Calculated properties

r2SCAN+rVV10 gives monoclinic C13H14BrNO [P21, #4] a mean atoms-in-molecules (AIM) basin volume for C of 9.5 Å^3, a mean atoms-in-molecules (AIM) basin volume for H of 6.6 Å^3, a mean atoms-in-molecules (AIM) basin volume for O of 18.7 Å^3, a mean atoms-in-molecules (AIM) basin volume for N of 12.0 Å^3 and a mean atoms-in-molecules (AIM) basin volume for Br of 34.8 Å^3.
r²SCAN gives hexagonal cadmium oxide (CdO) [P63mc, #186] a mean atoms-in-molecules (AIM) basin volume for Cd of 17.7 Å^3 and a mean atoms-in-molecules (AIM) basin volume for O of 14.9 Å^3.
r²SCAN predicts that cubic AuTi6Sb [Pm-3, #200] has a mean atoms-in-molecules (AIM) basin volume for Ti of 13.3 Å^3, a mean atoms-in-molecules (AIM) basin volume for Au of 28.1 Å^3 and a mean atoms-in-molecules (AIM) basin volume for Sb of 28.0 Å^3.
r²SCAN gives rhombohedral Sn2In15Ba2 [R-3m, #166] a mean atoms-in-molecules (AIM) basin volume for Ba of 30.6 Å^3, a mean atoms-in-molecules (AIM) basin volume for In of 28.3 Å^3 and a mean atoms-in-molecules (AIM) basin volume for Sn of 30.5 Å^3.
r2SCAN+U gives Ba2CoNpO6 [Fm-3m] a mean atoms-in-molecules (AIM) basin volume for Ba of 22.3 Å^3, a mean atoms-in-molecules (AIM) basin volume for Co of 9.0 Å^3, a mean atoms-in-molecules (AIM) basin volume for Np of 13.4 Å^3 and a mean atoms-in-molecules (AIM) basin volume for O of 13.1 Å^3.
r²SCAN predicts that tetragonal Ga2Hf2Y [P4/mbm, #127] has a mean atoms-in-molecules (AIM) basin volume for Y of 17.2 Å^3, a mean atoms-in-molecules (AIM) basin volume for Hf of 19.9 Å^3 and a mean atoms-in-molecules (AIM) basin volume for Ga of 23.1 Å^3.
r²SCAN predicts that KO3 [I4/mcm] has a mean atoms-in-molecules (AIM) basin volume for K of 19.9 Å^3 and a mean atoms-in-molecules (AIM) basin volume for O of 15.2 Å^3.
r2SCAN+rVV10 gives triclinic C16H18N2O9 [P1, #1] a mean atoms-in-molecules (AIM) basin volume for C of 9.0 Å^3, a mean atoms-in-molecules (AIM) basin volume for H of 3.6 Å^3, a mean atoms-in-molecules (AIM) basin volume for O of 17.7 Å^3 and a mean atoms-in-molecules (AIM) basin volume for N of 14.3 Å^3.
r²SCAN predicts that orthorhombic Al11Nb4Ti9 [Cmmm, #65] has a mean atoms-in-molecules (AIM) basin volume for Ti of 12.9 Å^3, a mean atoms-in-molecules (AIM) basin volume for Nb of 19.3 Å^3 and a mean atoms-in-molecules (AIM) basin volume for Al of 18.3 Å^3.
r²SCAN gives tetragonal Ir4Sc3Y [P4/mmm, #123] a mean atoms-in-molecules (AIM) basin volume for Y of 12.8 Å^3, a mean atoms-in-molecules (AIM) basin volume for Sc of 9.7 Å^3 and a mean atoms-in-molecules (AIM) basin volume for Ir of 24.4 Å^3.
r²SCAN gives monoclinic TiCu2S3 [Cc, #9] a mean atoms-in-molecules (AIM) basin volume for Cu of 13.4 Å^3, a mean atoms-in-molecules (AIM) basin volume for Ti of 10.6 Å^3 and a mean atoms-in-molecules (AIM) basin volume for S of 24.7 Å^3.
r2SCAN+rVV10 gives orthorhombic arsenic monoselenide (AsSe) [P212121, #19] a mean atoms-in-molecules (AIM) basin volume for As of 24.0 Å^3 and a mean atoms-in-molecules (AIM) basin volume for Se of 31.3 Å^3.